DFT results

Task: estimate the hybrid DFT (HSE06) result for NpU2Rb3O9 [P-3m1].
Answer: theoretical band-gap energy 3.12 eV

Q: What does DFT (r2SCAN) give for Al3Pd3ZrY2 [Amm2]?
A: The bulk modulus B0 is 112 GPa.